DFT results

| Crystal | Symmetry | Case | Method | Result |
|---|---|---|---|---|
| tetragonal K4Cd4As2BiSb | I4mm, tetragonal | (110) in-plane biaxial strain of -2.4% | DFT-HSE06 | lattice constant a 6.636 Å; lattice constant c 16.05 Å; density 5.110 g/cm³; mean distance to the nearest neighbour 3.060 Å; shortest distance from K to its first shell of neighbours 3.478 Å; longest distance from K to its first shell of neighbours 3.794 Å |
| tetragonal PdNiAu6 | I4/mmm, tetragonal | - | DFT-PBEsol | lattice constant a 4.031 Å; lattice constant c 15.62 Å; density 17.62 g/cm³; mean distance to the nearest neighbour 2.754 Å |
| La2BiAs | P4/mmm | at 2 GPa | DFT-r2SCAN | lattice constant a 4.505 Å; lattice constant c 6.376 Å; density 7.209 g/cm³; mean distance to the nearest neighbour 3.185 Å; shortest distance from As to its first shell of neighbours 3.185 Å; longest distance from As to its first shell of neighbours 3.188 Å |
| rhombohedral CdZn5S6 | R3, rhombohedral | +1.5% [11-20] uniaxial strain | DFT-HSE06 | lattice constant a 6.728 Å; lattice constant c 19.02 Å; density 4.178 g/cm³; mean distance to the nearest neighbour 2.366 Å; shortest distance from S to its first shell of neighbours 2.338 Å; longest distance from S to its first shell of neighbours 2.523 Å |
| Ge3SiC | Cm | - | DFT-r2SCAN | lattice constant a 12.03 Å; lattice constant b 3.672 Å; lattice constant c 9.008 Å; density 4.923 g/cm³; mean distance to the nearest neighbour 2.142 Å; β of the conventional cell 119.0 ° |
| trigonal BaYCu2Ga2 | P-3m1, trigonal | -1.2% [1-100] uniaxial strain | DFT-r2SCAN | lattice constant a 4.458 Å; lattice constant c 7.852 Å; density 6.005 g/cm³; mean distance to the nearest neighbour 2.782 Å; shortest distance from Ba to its first shell of neighbours 3.562 Å; longest distance from Ba to its first shell of neighbours 3.926 Å |
| hexagonal ScCo2C | P6_222, hexagonal | - | DFT-r2SCAN | lattice constant a 4.706 Å; lattice constant c 7.046 Å; density 6.444 g/cm³; mean distance to the nearest neighbour 2.051 Å; shortest distance from Sc to its first shell of neighbours 2.630 Å; longest distance from Sc to its first shell of neighbours 2.868 Å |
| tetragonal Ba2IrO4 | P4/mmm, tetragonal | - | DFT-r2SCAN | lattice constant a 6.070 Å; lattice constant c 3.625 Å; density 6.600 g/cm³; mean distance to the nearest neighbour 2.175 Å |